Simulation summary

## clean Cu(111) surface, TiI4 adsorbed on a full inhibitor layer of aniline (bound by aniline → C6H6N* + ½ H2; 5.4 per nm²), 1.48 nm² supercell
rev-vdW-DF2//r²SCAN+rVV10 results
remark: not checked against measurements
non-dissociative adsorption energy (negative if bound): -0.45 eV